The (11-20) surface of Cr2ZnC (R-3m) (8.4 Å film) was studied in r2SCAN, where its density of electronic states g(E) within roughly 0.2 eV on either side of the Fermi level equals 0.552 states/eV per atom, its near-EF spin polarization equals -1.16 % and its maximum local spin moment equals 3.246 Bohr magnetons.